{"formula": "electron-impact polar dissociation of Nb(SH) gas to SH⁻ + Nb⁺", "xc": "r²SCAN-D4//ωB97X-D3(BJ)", "remark": "not checked against measurements; an atom's spin-orbit lowering may be too small", "thermochemical onset at 0 K [eV]": 8.42}